Crystal, Space group, Theory, Remark, Result
InGa4Sb5, Imm2, TASK, -, hole mass (harmonic mean over directions) 0.075 m_e
K2NaAuO, P4/mmm, PBEsol+D3, -, hole mass (harmonic mean over directions) 1.371 m_e
K3Na2AgTe3, Amm2, DFT (PBEsol), -, hole mass (harmonic mean over directions) 0.420 m_e
K3In2I5, I4/mmm, mBEEF, -, hole mass (harmonic mean over directions) 0.483 m_e
TiSi2C3, Imm2, HSE06 hybrid DFT, doubtful, hole mass (harmonic mean over directions) 0.873 m_e
SnHfSi2O7, C2, MS-PBEl, doubtful, hole mass (harmonic mean over directions) 2.064 m_e
Ca2ZnF6, P-3m1, mBEEF, doubtful, hole mass (harmonic mean over directions) 2.346 m_e
Pb2CdSe2Te, P-3m1, DFT-LDA, doubtful: the gap is so narrow that the bands may be inverted, hole mass (harmonic mean over directions) 0.660 m_e
SnPb5S2Se4, C2/m, r2SCAN meta-GGA, doubtful, hole mass (harmonic mean over directions) 0.130 m_e
Na2AgCl3, Immm, rMGGAC, doubtful, hole mass (harmonic mean over directions) 1.587 m_e
Sr3Y2Ag2O5Se2, I4/mmm, DFT (PBEsol), -, hole mass (harmonic mean over directions) 0.702 m_e; shear modulus (Hill average) 29.85 GPa; Young's modulus (Hill average) 79.93 GPa; elastic constant C11 126.0 GPa; elastic constant C12 93.94 GPa
NaInTe2, C2, TASK, -, hole mass (harmonic mean over directions) 0.530 m_e